{"compound": "MgV2O6(001) [C2/m]/Ga2AsP(100) [P-4m2] [zincblende (110)] heterojunction", "method": "r2SCAN+rVV10 with HSE06 band edges", "valence-band offset (MgV2O6 minus Ga2AsP) [eV]": -2.69, "conduction-band offset (MgV2O6 minus Ga2AsP) [eV]": -0.465}